Computed values

trigonal LiRhSe2 (P-3m1), at 4 gigapascals; r2SCAN meta-GGA; theoretical electronic band gap: 0.62 eV
Ba3Sr3Ir3Al2Ga (Cm), -0.8% uniaxial strain along [010]; r2SCAN+D3(BJ)-ATM+SOC; density of states N(E) averaged over approximately E_F ± 0.4 eV: 0.761 states/eV per atom
tetragonal ordered Sn3PbTe0.5Se3.5 (I4/mmm); PET-OMAD-S (machine-learned potential); lowest Γ-point phonon frequency excluding acoustic modes (imaginary reported as negative): -39.82 cm⁻¹
orthorhombic Rb2SiAsP (Ima2); PET-OMAD-S (machine-learned potential); formation energy: -0.47 eV atom⁻¹
double perovskite Cs2CuBiCl6 (Fm-3m); DFT (PBEsol); B_0: 36 GPa
rhombohedral PtPd2Ge4 (R-3m); MACE-MPA-0 (machine-learned potential) (remark: without LO-TO splitting); maximum zone-center phonon frequency (no LO-TO splitting): 197 cm⁻¹
monoclinic ordered In0.5Al0.5Se0.75Te0.25 (Pm); rMGGAC (remark: doubtful: the run may have ended in a false, metastable or unconverged electronic or spin state); theoretical electronic band gap: 1.54 eV
trigonal ZrTaSTe3 (P3m1); MS-PBEl; density of states N(E) averaged over approximately E_F ± 0.2 eV: 0.630 states/eV per atom